Calculations on Cd substituting for Ga in Au2InGa2 (P63/mmc) (25% Cd) with PBEsol+D3(BJ)+SOC yield a density of states within about 0.4 eV of the Fermi level of 0.346 states/eV per atom.

With PBEsol, we obtain for monoclinic Ta5VC6 (C2/m) a density of states within about 0.4 eV of the Fermi level of 0.342 states/eV per atom.

With r²SCAN, we obtain for a neutral N interstitial in ZrTaC2 (R-3m) (28-atom cell) a density of states within about 0.4 eV of the Fermi level of 0.252 states/eV per atom.

With rev-vdW-DF2, we obtain for a substitutional Al impurity at the Cd site in trigonal CdGe2SiTe5 (P3m1) (sublattice concentration 1/4) a density of states within about 0.4 eV of the Fermi level of 0.478 states/eV per atom.

With PBE, we obtain for a substitutional Fe impurity at the Co site (12-fold site) in cubic Mn2Co21B6 (Fm-3m) (sublattice concentration 1/21) a density of states within about 0.4 eV of the Fermi level of 1.145 states/eV per atom, a spin polarisation near the Fermi level of -21.83 %, a net spin moment of the cell of 25.98 μB and a largest spin moment on one atom of 2.522 μB.

With PBEsol, we obtain for a substitutional W impurity at the Mo site in hexagonal ZrMoN2 (P-6m2) (25% W-doped) a density of states within about 0.4 eV of the Fermi level of 0.411 states/eV per atom.

With PBEsol, we obtain for a substitutional Nb impurity at the Ta site in trigonal TaW2MoN4 (P-3m1) (sublattice concentration 1/4) a density of states within about 0.4 eV of the Fermi level of 0.418 states/eV per atom.

Calculations on a neutral As vacancy in Ni2AsSb (P-6m2) (32-atom cell) with r²SCAN yield a density of states within about 0.4 eV of the Fermi level of 0.539 states/eV per atom.

Calculations on tetragonal Ca2AuAgSb4 (P-4m2) with PBEsol yield a density of states within about 0.4 eV of the Fermi level of 0.492 states/eV per atom.

With PBEsol, we obtain for monoclinic HfZr2TiSi4 (Pm) a density of states within about 0.4 eV of the Fermi level of 0.348 states/eV per atom.

Calculations on a substitutional Bi impurity at the Nb site (next to 6 S) in hexagonal NbSSe (P-6m2) (sublattice concentration 1/8) with r²SCAN yield a density of states within about 0.4 eV of the Fermi level of 0.522 states/eV per atom.

Calculations on a neutral C interstitial in orthorhombic Fe2CoNiB2 (Fmm2) (supercell size: 36 atoms) with PBEsol yield a density of states within about 0.4 eV of the Fermi level of 0.955 states/eV per atom, a spin polarisation near the Fermi level of -28.61 %, a net spin moment of the cell of 24.38 μB and a largest spin moment on one atom of 1.750 μB.

Calculations on a substitutional C impurity at the N site in cubic Cu4SnN4 (P-43m) (25% C-doped) with PBEsol yield a density of states within about 0.4 eV of the Fermi level of 0.611 states/eV per atom.

Calculations on a substitutional Pd impurity at the Ni site in hexagonal La7Ni3 (P63mc) (16.7% Pd-doped) with r²SCAN yield a density of states within about 0.4 eV of the Fermi level of 1.037 states/eV per atom.

Calculations on rhombohedral SbAs3 (R-3m) with WC (remark: doubtful) yield a density of states within about 0.4 eV of the Fermi level of 0.180 states/eV per atom.

With r²SCAN, we obtain for a substitutional Cu impurity at the Pd site in tetragonal Ba2Pd4BiAs3 (I4mm) (12.5% Cu-doped) a density of states within about 0.4 eV of the Fermi level of 0.341 states/eV per atom.